Calculated properties

wurtzite BeSe in P63mc (+1.5% shear strain between [1-100] and [11-20]) was studied in evGW0@r²SCAN, where its computed VBM–CBM gap equals 4.5 eV. As measured, unstrained BeSe (adamantine, F-43m) has a band gap of 4.3 eV (300 K).
tantalum tungsten titanium carbide (TaWTi2C4) in P3m1 (with the lattice vectors of TaWMo2C4) was studied in SOGGA, where its computed VBM–CBM gap equals 0.0 eV.
211 MAX phase AlCHf2 was studied in HSE03, where its computed VBM–CBM gap equals 0.0 eV.
Sn4SiGe5 in Imm2 (-3% biaxial strain in the (010) plane) was studied in r2SCAN, where its computed VBM–CBM gap equals 0.0 eV.
2H-WSe2 in P63/mmc was studied in DD-RSH-CAM+SOC, where its computed VBM–CBM gap equals 1.4 eV. Experiment gives it a band gap of 1.2 eV (2H, bulk, indirect).
the Y-Ti-Rh compound YTi2Rh3 in P4/mmm (with the lattice vectors of YHf2Rh3) was studied in r²SCAN+SOC, where its computed VBM–CBM gap equals 0.0 eV.
calcium magnesium cadmium oxide (CaMg2CdO4) in Cmmm (under biaxial strain of +3% in the (001) plane) was studied in TASK, where its computed VBM–CBM gap equals 3.9 eV.
AlAs2B4P3 in R3m (external pressure of 1.5 GPa) was studied in HSE06, where its computed VBM–CBM gap equals 0.9 eV.
magnesium orthosilicate (Mg2SiO4) in I-42d was studied in PBEsol, where its computed VBM–CBM gap equals 4.6 eV. In the lab, Mg2SiO4 (forsterite, Pnma) shows a band gap of 8.8 eV.
Within r²SCAN-L, the Mo-Ir-Rh compound Mo2IrRh in P4/mmm (under biaxial strain of +1.6% in the (001) plane) is found to have a computed VBM–CBM gap of 0.0 eV.
Within PBEsol, the Nb-Pt-Cu compound NbPt2Cu in Pmmm is found to have a computed VBM–CBM gap of 0.0 eV.
Y4In3GaSe2 in Pm (+0.8% uniaxial strain along [010]) was studied in PBEsol, where its computed VBM–CBM gap equals 0.0 eV.